| Compound | Space group | Theory | Result | measured |
|---|---|---|---|---|
| LiZnAs | P63mc | r2SCAN+rVV10 | formation energy -0.6 eV per atom | - |
| EuGeSi | P-3m1, #164 | DFT-r2SCAN | shear modulus 39 GPa; Young's modulus 96 GPa | - |
| Ba2MnTaO6 | I4/mmm, #139 | r2SCAN+U | bulk modulus 147 GPa | - |
| LiAlO2 (lithium aluminate) | I-42d, #122 | DFT-r2SCAN | density 2.72 g/cm³; cohesive energy 5.65 eV/atom | LiAlO2 (phase not stated): density 2.55 g/cm³ |
| KFeF4 (potassium tetrafluoroferrate(III)) | Cmcm, #63 | DFT-HSE06 | calculated least direct gap 4.96 eV; density 3.03 g/cm³; energy above competing phases -23 meV/atom | - |
| Cr4CN3 | P-6m2, #187 | DFT-PBE | net magnetic moment 0.0 μB per atom | - |
| CaCr2Se4 | Imma | DFT-r2SCAN | density 4.84 g/cm³; energy above competing phases 52 meV/atom; cohesive energy 3.95 eV/atom | - |
| monoclinic NaSbS2 | C2/c | DFT-r2SCAN | net magnetic moment 0.0 μB per atom | - |
| K2MnVO5 | Ima2, #46 | r2SCAN+U | calculated least direct gap 0.21 eV | - |
| CsPdBr3 | Pm-3m | r2SCAN+rVV10 | volume 29 Å³ per atom | - |
| Ba2Cd | P4/mmm | r2SCAN+rVV10 | formation energy -0.2 eV per atom | - |
| TbFeSi | P4/nmm | DFT-PBE | volume 18 Å³ per atom | - |